Calculated properties

ZrY2N3 (P-3m1, No. 164), pressurized to 4 GPa
functional: PET-OMAD-S (machine-learned potential)
lowest zone-centre optic mode frequency (negative when imaginary): 141.1 cm⁻¹